Calculated properties

With r2SCAN on HSE06 geometries, we obtain for C on O's site next to C on O's site in monoclinic HfO2 in P21/c (charge +1, spin 1/2, on the O site with 3 Hf at a mean 2.08 Å and the O site with 3 Hf at a mean 2.08 Å, about C1 symmetry, nucleus: Hf with 6 O at 2.05 to 2.21 Å and 1 C at 2.36 Å, 2.36 Å from the atom with the most spin) (remark: hardly checked against measurements for such a metal; the orbital term is left out, and may be large; the isotropic part lacks core polarization) a ¹⁷⁷Hf Fermi contact hyperfine interaction of -14.6 MHz and an axial part (A∥ − A_iso)/2 of the ¹⁷⁷Hf hyperfine tensor of 1.96 MHz.